Task: estimate the HSE06 hybrid DFT result for CsLaPbF6 (space group No. 159) (P3 atomic arrangement with 100% mixed pairs).
Answer: energy per atom referenced to the P3-ordered phase with 60% unlike pairs 11.00 meV atom⁻¹